Calculated properties

Hf1 O8 Si2 Zr1 (Pmm2, No. 25) (at 7.5 GPa) was studied in DFT-PBEsol, where its mean electron effective mass equals 0.39 electron masses.

Within LAK, BiNbO4 (Cmmm) is found to have a mean electron effective mass of 0.64 electron masses.

SiGe3N4O2 (P1) (+0.8% uniaxial strain along [010]) was studied in DFT-PBE, where its mean electron effective mass equals 0.37 electron masses.

ordered Cd$_{0.25}$Mg$_{0.75}$S (Amm2, No. 38) was studied in PW91, where its mean electron effective mass equals 0.24 electron masses.

Within DFT-PBE, Al4 N6 Sc1 Y1 (Cm, No. 8) is found to have a mean electron effective mass of 0.42 electron masses.

Within DFT-PBEsol, beta-tridymite SiO$_2$ is found to have a mean electron effective mass of 0.58 electron masses. In the lab, SiO2 (amorphous) shows an electron mass of 0.5 m_e (film, tunnelling effective mass, thermally grown thin oxide, Fowler-Nordheim tunnelling).

Within DFT-PBEsol, ordered Mg$_{0.5}$Zn$_{0.5}$O (Cm, No. 8) is found to have a mean electron effective mass of 0.26 electron masses.

Within DFT-PBEsol, wurtzite GaN (P63mc) (+2% biaxial strain in the (0001) plane) is found to have a mean electron effective mass of 0.16 electron masses. Experiment gives unstrained GaN (wurtzite, P63mc) an electron mass of 0.2 m_e (at band edge).

ordered Ge$_{0.1}$Si$_{0.9}$ (Cm, No. 8) was studied in GFN1-xTB (tight binding) (remark: doubtful), where its mean electron effective mass equals 0.37 electron masses.

ZrGeSi4N8 (Pm) (-1.2% biaxial strain in the (001) plane) was studied in DFT-PBE, where its mean electron effective mass equals 0.82 electron masses.

Within PBE+D3, ordered KCl$_{0.75}$Br$_{0.25}$ (R-3m, No. 166) (+1% biaxial strain in the (0001) plane) is found to have a mean electron effective mass of 0.44 electron masses.

Within DFT-r2SCAN, ordered Sc$_{0.5}$In$_{0.5}$N (R-3m, No. 166) (+3% uniaxial strain along [0001], other dimensions held) is found to have a mean electron effective mass of 0.69 electron masses.

Within GFN1-xTB (tight binding), WMoS4 (R3m) (+2.4% biaxial strain in the (0001) plane) is found to have a mean electron effective mass of 0.79 electron masses.

Within GLLB-SC, trigonal Se (-1.5% uniaxial strain along [11-20]) is found to have a mean electron effective mass of 0.22 electron masses.

Within DFT (LDA), Al1 Ga1 O3 (R-3, No. 148) (+2.4% uniaxial strain along [0001]) is found to have a mean electron effective mass of 0.31 electron masses.

perovskite LaInO$_3$ (+1.5% uniaxial strain along [010], other dimensions held) was studied in DFT-PBE, where its mean electron effective mass equals 0.47 electron masses.

Within GLLB-SC, Ge1 Pt2 Si1 Ti2 (R3m, No. 160) is found to have a mean electron effective mass of 0.59 electron masses.

Within WC, LaScF6 (P-3m1) (remark: doubtful) is found to have a mean electron effective mass of 5.60 electron masses.

θ-Al$_2$O$_3$ (-4.5% biaxial strain in the (001) plane) was studied in DFT (LDA), where its mean electron effective mass equals 0.45 electron masses.

Within r²SCAN+D3(BJ), CrI2 (P21) (+4.5% biaxial strain in the (010) plane, other dimensions held) (remark: doubtful) is found to have a mean electron effective mass of 1.35 electron masses.

Within DFT-PBE, Ge1 N4 Si2 (Pm, No. 6) (-0.75% biaxial strain in the (100) plane) is found to have a mean electron effective mass of 0.41 electron masses.

Hf1 S8 Sn2 Ti1 (C2/m, No. 12) was studied in GLLB-SC, where its mean electron effective mass equals 0.27 electron masses.

A two-dimensional structure of ordered Ge$_{0.5}$Sn$_{0.5}$I$_2$ (-1.5% biaxial strain in its plane) was studied in PBE+D3(BJ), where its mean electron effective mass equals 0.25 electron masses.

Within DFT-PBE, In2Ga3AlN6 (Cm) (+1.2% biaxial strain in the (100) plane) is found to have a mean electron effective mass of 0.12 electron masses.

Ge1 Hf1 O12 Si4 (C2, No. 5) was studied in DFT-PBEsol, where its mean electron effective mass equals 0.63 electron masses.

Hf3 O8 Si1 (P2/m, No. 10) (at 10 GPa) was studied in DFT-PBEsol, where its mean electron effective mass equals 0.62 electron masses.

ordered Hf$_{0.5}$Ti$_{0.5}$O$_2$ (P4/nbm, No. 125) (-2.4% biaxial strain in the (001) plane, other dimensions held) was studied in DFT-PBEsol (remark: doubtful), where its mean electron effective mass equals 3.15 electron masses.

Ga1 In1 O6 Sc2 (R3, No. 146) (-2.25% biaxial strain in the (0001) plane) was studied in GLLB-SC, where its mean electron effective mass equals 0.52 electron masses.

Within DFT-PBEsol, O3 W1 (P4/nmm, No. 129) (-1.5% biaxial strain in the (001) plane) (remark: doubtful) is found to have a mean electron effective mass of 0.25 electron masses. Measurements on unstrained O3 W1 (P21/c) find an electron mass of 0.9 m_e (298 K, approximate value).

Within DFT-PBE, Ta3VO10 (Pm) (remark: doubtful) is found to have a mean electron effective mass of 2.86 electron masses.

Within DFT-r2SCAN, C1 Sn1 (P6$_3$mc, No. 186) is found to have a mean electron effective mass of 0.09 electron masses.

15R-ZnS (+4.5% shear strain between [11-20] and [1-100]) was studied in DFT-PBEsol, where its mean electron effective mass equals 0.17 electron masses. When unstrained ZnS (phase not stated) is measured, the electron mass is 0.28 m_e (at Γ).